Q³ α-cristobalite SiO₂(101) surface (4.9 SiOH nm⁻²), band of the torsion of OH bonded to Hf (one mode per cell) at the reacting site before the step Hf-O-H* + TiCl4 → Hf-O-TiCl3* + HCl (earlier: HfCl4 binds at O-H and loses Cl as HCl, then H2O replaces the grafted group's Cl with OH, releasing HCl (three times)), 1.6 nm² surface cell
functional: r²SCAN+rVV10
remark: not checked against measurements; less sure, as it couples to atoms that were held
IR intensity per cell with the field normal to the surface: 23 km/mol